β-MoHg2O4 (P2_1/c); HSE06; calculated direct gap E_g^dir 2.73 eV; calculated fundamental gap including spin–orbit effects 2.72 eV
Ge3F8 (P2_1/c); HSE06; calculated direct gap E_g^dir 5.87 eV; calculated fundamental gap including spin–orbit effects 5.84 eV; ρ_calc 3.74 g/cm³; signed distance to the hull of all other phases (positive above) -7 meV per atom
BeMgSi2N4 (Pc); HSE06; calculated direct gap E_g^dir 6.64 eV
La2TlSbO6 (P2_1/c); HSE06; calculated direct gap E_g^dir 4.21 eV; calculated fundamental gap including spin–orbit effects 3.71 eV